First-principles data

Formula	System	Functional	Remark	Result
In-Ga-Zn oxide (amorphous, 2:1:1 metal atomic ratio)	O atom (bonded to 3 In and 1 Ga; 2.61 Å from the defect) at an O vacancy holding one H (charge +1; as H on metal; the missing O was bonded to 2 In, 1 Ga and 1 Zn; nearest metals In at 2.1 Å, Zn at 2.2 Å, In at 2.2 Å, Ga at 2.5 Å and Zn at 3.0 Å)	HSE06 on r2SCAN geometries	such values missed their lab check; a learned potential made the glass; the sign means little, as η is near 1	¹⁷O quadrupolar coupling constant C_Q -1.12 MHz
In-Ga-Zn oxide (amorphous, 10:1:1 metal atomic ratio)	O atom (neighbours In at 2.17 Å (which has 5 O), In at 2.18 Å (7 O), In at 2.23 Å (5 O), In at 2.32 Å (6 O); 2.79 Å from the defect) at an O vacancy holding one H (charge +1; as H on metal; the missing O was bonded to 3 In; nearest metals In at 2.1 Å, In at 2.2 Å, In at 2.3 Å, In at 3.5 Å and In at 3.8 Å)	HSE06 on r2SCAN geometries	such values missed their lab check; a learned potential made the glass	¹⁷O quadrupolar coupling constant C_Q -2.15 MHz; quadrupole asymmetry parameter η 0.64